Within DFT-r2SCAN, AlSn₃Zr₅ in P6₃/mcm, No. 193 is found to have an average volume of zirconium atoms by Bader partitioning of 17.3 Å^3, an average volume of aluminum atoms by Bader partitioning of 20.1 Å^3 and an average volume of tin atoms by Bader partitioning of 29.1 Å^3.
Within DFT-r2SCAN, IrTiZn in Cmcm, No. 63 is found to have an average volume of titanium atoms by Bader partitioning of 9.8 Å^3, an average volume of iridium atoms by Bader partitioning of 23.0 Å^3 and an average volume of zinc atoms by Bader partitioning of 12.4 Å^3.
BaPd2GeSe4 in I-42m was studied in r2SCAN+rVV10, where its average volume of barium atoms by Bader partitioning equals 25.1 Å^3, its average volume of palladium atoms by Bader partitioning equals 22.6 Å^3, its average volume of germanium atoms by Bader partitioning equals 15.9 Å^3 and its average volume of selenium atoms by Bader partitioning equals 26.8 Å^3.
Within DFT-r2SCAN, AgF₈KTl₂ in Pmmm, No. 47 is found to have an average volume of potassium atoms by Bader partitioning of 17.3 Å^3, an average volume of thallium atoms by Bader partitioning of 14.5 Å^3, an average volume of silver atoms by Bader partitioning of 19.9 Å^3 and an average volume of fluorine atoms by Bader partitioning of 13.2 Å^3.
Within r2SCAN+rVV10, S₃SrTe in P2₁2₁2₁, No. 19 is found to have an average volume of strontium atoms by Bader partitioning of 19.0 Å^3, an average volume of tellurium atoms by Bader partitioning of 21.8 Å^3 and an average volume of sulfur atoms by Bader partitioning of 28.1 Å^3.
Cu₂La₈Rh in C2/m, No. 12 was studied in DFT-r2SCAN, where its average volume of lanthanum atoms by Bader partitioning equals 29.3 Å^3, its average volume of rhodium atoms by Bader partitioning equals 33.5 Å^3 and its average volume of copper atoms by Bader partitioning equals 28.8 Å^3.
La₃Sb₅Zr in P6₃/mcm, No. 193 was studied in r2SCAN+rVV10, where its average volume of lanthanum atoms by Bader partitioning equals 23.0 Å^3, its average volume of zirconium atoms by Bader partitioning equals 16.1 Å^3 and its average volume of antimony atoms by Bader partitioning equals 34.2 Å^3.
Within DFT-r2SCAN, Hf₃Ni₄Sc in Pm, No. 6 is found to have an average volume of scandium atoms by Bader partitioning of 10.9 Å^3, an average volume of hafnium atoms by Bader partitioning of 14.9 Å^3 and an average volume of nickel atoms by Bader partitioning of 18.3 Å^3.
Within r2SCAN+rVV10, CeK₂ScTe₄ in P2/m, No. 10 is found to have an average volume of potassium atoms by Bader partitioning of 22.4 Å^3, an average volume of cerium atoms by Bader partitioning of 22.5 Å^3, an average volume of scandium atoms by Bader partitioning of 12.5 Å^3 and an average volume of tellurium atoms by Bader partitioning of 49.9 Å^3.
Within DFT-r2SCAN, CuNi₂Sc₃Zn₃ in P-62m, No. 189 is found to have an average volume of scandium atoms by Bader partitioning of 11.1 Å^3, an average volume of nickel atoms by Bader partitioning of 19.5 Å^3, an average volume of copper atoms by Bader partitioning of 15.9 Å^3 and an average volume of zinc atoms by Bader partitioning of 17.1 Å^3.
VNi2Ir8 in C2/m was studied in DFT-r2SCAN, where its average volume of vanadium atoms by Bader partitioning equals 8.2 Å^3, its average volume of nickel atoms by Bader partitioning equals 10.0 Å^3 and its average volume of iridium atoms by Bader partitioning equals 15.0 Å^3.
In₂O₅Pb in Cmcm, No. 63 was studied in DFT-r2SCAN, where its average volume of lead atoms by Bader partitioning equals 15.1 Å^3, its average volume of indium atoms by Bader partitioning equals 12.6 Å^3 and its average volume of oxygen atoms by Bader partitioning equals 15.6 Å^3.
Ag₂Ba₂Ga in C2/m, No. 12 was studied in DFT-r2SCAN, where its average volume of barium atoms by Bader partitioning equals 31.9 Å^3, its average volume of silver atoms by Bader partitioning equals 34.3 Å^3 and its average volume of gallium atoms by Bader partitioning equals 29.8 Å^3.
FeO₂Pt in R-3m, No. 166 was studied in r2SCAN+U, where its average volume of iron atoms by Bader partitioning equals 7.3 Å^3, its average volume of platinum atoms by Bader partitioning equals 18.0 Å^3 and its average volume of oxygen atoms by Bader partitioning equals 10.6 Å^3.
Within r2SCAN+rVV10, Rb2NiP2 in Cmcm is found to have an average volume of rubidium atoms by Bader partitioning of 27.9 Å^3, an average volume of nickel atoms by Bader partitioning of 15.0 Å^3 and an average volume of phosphorus atoms by Bader partitioning of 30.1 Å^3.
HI₂Tm in R3m, No. 160 was studied in r2SCAN+rVV10, where its average volume of thulium atoms by Bader partitioning equals 14.6 Å^3, its average volume of hydrogen atoms by Bader partitioning equals 7.9 Å^3 and its average volume of iodine atoms by Bader partitioning equals 39.9 Å^3.